| Compound | Space group | Method | Remark | Result |
|---|---|---|---|---|
| DyYV2O8 | I-4m2 | PBEsol+U | - | conduction-band effective mass 1.14 m0 |
| HgMn$_3$STe$_3$ | Amm2, #38 | HSE06 | not the ground state | net magnetic moment μ 1.88 μB per atom |